| Crystal | Space group | System | lab value | Theory | Remark | Result |
|---|---|---|---|---|---|---|
| alpha-Mg2C3 | - | Zn_C center (2-fold site), 1 in every 24 substituted | - | vdW-DF2 | doubtful: the moment doesn't fit the electron count, so bands are partly filled on this k-mesh | net spin moment of the cell 1.784 μB; largest spin moment on one atom 0.300 μB |
| MgBe2N2 | P-3m1 | neutral V_N center, 45 atoms per supercell, pure elements as reference | - | DFT-HSE06 | doubtful: it includes the strain energy of another functional's geometry | defect formation energy 6.38 eV |
| YPt2B2C | I4/mmm | neutral V_C center, 30 atoms per supercell, pure elements as reference | - | DFT-PBEsol | - | defect formation energy 1.15 eV |
| Al4PAsSb2 | P3m1 | - | - | DFT-r2SCAN | - | hole mass (harmonic mean over directions) 0.289 m_e |
| CoNi3(11-20) | R-3m | 7.3 Å thick layer | - | DFT-PBEsol | - | surface energy 2.79 J/m2 |
| ZrNiGa(10-10) | P-62m | 5.9 Å thick layer | - | DFT-PBEsol | - | computed band gap 0.00 eV |
| Ba2Au4Sn3Sb | C222 | Cs_Ba center, 1 in every 6 substituted | - | DFT-HSE06 | - | density of states within about 0.4 eV of the Fermi level 0.410 states/eV per atom |
| Al6As5Sb | P3m1 | neutral As_Al center (site 4 of 6), 48 atoms per supercell, pure elements as reference | - | revTPSS | doubtful: it includes the strain energy of another functional's geometry | defect formation energy 2.23 eV |
| Ca2Ni2Zn | Immm | (100) surface, 6.1 Å film | - | HSE03 | doubtful: it includes the strain energy of another functional's geometry | surface energy 0.94 J/m2 |
| SrPb3Ti4O12 | Amm2 | - | - | DFT-r2SCAN | - | lattice constant a 7.732 Å; lattice constant b 7.717 Å; lattice constant c 8.635 Å |
| FeCoPdNi | P4mm | neutral V_Pd center, 32 atoms per supercell, pure elements as reference | - | DFT-PBEsol | - | defect formation energy 1.62 eV |
| MnCo4Ni4(100) | I4/mmm | 11.1 Å thick layer | - | PET-OMat-S (machine-learned potential) | - | surface energy 2.44 J/m2 |
| CdAs2 | I4122 | - | band gap = 1.0 eV (approximate value, crystalline) | DSH | - | computed widest gap near the Fermi level 0.927 eV; computed gap between filled and empty levels 0.927 eV |
| In5Sn3 | P4/mmm | - | - | MS1 | doubtful: it includes the strain energy of another functional's geometry | energy of formation 0.02 eV/atom |
| orthorhombic Mo2C | - | - | band gap = 0 eV (alpha-Mo2C, orthorhombic, a metal, no gap) | HISS | - | computed band gap 0.00 eV |
| CdSn4Te5 | I4/mmm | - | - | DFT-r2SCAN | - | density of states within about 0.4 eV of the Fermi level 0.115 states/eV per atom |
| K6Pt3Ge2C16N18 | P1 | dopants on mutually distant sites | - | r2SCAN+SOC | doubtful: it includes the strain energy of another functional's geometry | interaction energy of the pair (negative for attraction) -0.699 eV |
| LiAgCuPS4 | Aem2 | - | - | DFT-HSE06 | - | volume 19.7 Å³/atom |
| Ti2Pd9Ge | P4/mmm | Au_Pd center (site 3 of 4), 1 in every 36 substituted | - | DFT-HSE06 | - | density of states within about 0.4 eV of the Fermi level 0.236 states/eV per atom |
| Hf3TiC2N2 | C2/m | neutral V_Hf center (site 3 of 4), 48 atoms per supercell, pure elements as reference | - | rev-vdW-DF2 | doubtful: it includes the strain energy of another functional's geometry | defect formation energy 3.19 eV |
| RbGeVCl6(11-20) | P312 | 13.0 Å thick layer | - | DFT-PBEsol | - | surface energy 0.16 J/m2 |
| Pt3Se4 | R-3m | neutral C_i center, 28-atom simulation cell | - | DFT-HSE06 | - | density of states within about 0.4 eV of the Fermi level 0.271 states/eV per atom |
| Sc2Au3In(10-10) | P-3m1 | 12.3 Å thick layer | - | DFT-r2SCAN | - | computed band gap 0.00 eV |
| EuSeO3Cl | Pnma | - | - | DFT-PBEsol | - | lattice constant a 7.189 Å; lattice constant b 7.095 Å; lattice constant c 8.941 Å |